r2SCAN+U+rVV10 predicts that the (213) facet of NaCrF6 [No. 2] has a specific surface energy of 0.27 J/m².

optB86b-vdW predicts that BiO(NO3) [No. 54] has a mean atomic volume of 12.6 A^3/atom.